subsurface interstitial C under the Al-terminated Al3Ta(110) surface, 1.4 C atoms/nm², most stable site up to 2.15 Å deep by rev-vdW-DF2 → ν_min(C) (lowest of 3 modes, fixed host) 453 1/cm, middle of the three vibrational frequencies of C (host atoms fixed) 553 1/cm, wavenumber ν̃ of the highest of three localised carbon vibrations in a static lattice 760 1/cm
subsurface interstitial C in stepped Ru(10-15), energetically most favourable site up to 2.15 Å into the slab, at 1.0 C atoms per square nanometre by rev-vdW-DF2 → ν_min(C) (lowest of 3 modes, fixed host) 255 1/cm, middle of the three vibrational frequencies of C (host atoms fixed) 478 1/cm, wavenumber ν̃ of the highest of three localised carbon vibrations in a static lattice 804 1/cm